Computed values

With RPBE, we obtain for interstitial N next to a vacancy of Zr in Zr2Si (I4/mcm) (remark: not checked against measurements) a formation energy relative to that of N's most stable site (extreme Zr-rich limit, where a native defect costs no energy) of 4.47 eV, a formation energy relative to that of N's most stable site (extreme Si-rich limit, where a native defect costs no energy) of 2.45 eV and a formation energy relative to that of N's most stable site (chemical potentials midway between their two extremes) of 3.37 eV.
Calculations on interstitial N next to a vacancy of Al in Al4Ca (I4/mmm) (vacancy on the 4e Al site, in a hole beside the vacant site) with GGA-PBEsol (remark: not checked against measurements) yield a formation energy relative to that of N's most stable site (extreme Al-rich limit, where a native defect costs no energy) of 0.48 eV, a formation energy relative to that of N's most stable site (extreme Ca-rich limit, where a native defect costs no energy) of 0.00 eV and a formation energy relative to that of N's most stable site (chemical potentials midway between their two extremes) of 0.22 eV.
With RPBE, we obtain for off-center N on Pt's site in Pt2Al3 (P-3m1) (remark: not checked against measurements; a lower pair with a displaced host atom isn't counted) a formation energy relative to that of N's most stable site (extreme Pt-rich limit, where a native defect costs no energy) of 0.55 eV.
Calculations on v_Rh-N_i in elemental rhodium (Rh) (Fm-3m) with r²SCAN (remark: not checked against measurements) yield a formation energy relative to that of N's most stable site of 0.94 eV.